Within HSE06, a nitrogen–beryllium defect pair (N_B–Be_B) in h-boron nitride (at the measured lattice, charge 0, spin 1/2, about Cs symmetry, nucleus: B with 3 N at 1.43 to 1.48 Å, 2.47 Å from the atom with the most spin) is found to have a boron-11 quadrupole coupling constant (QCC) of 3.44 MHz, an EFG asymmetry parameter η of 0.36, a N↑ − N↓ in the atom's Voronoi cell of 0.009 electrons and a PAW-sphere p spin population of the atom of 0.001 electrons.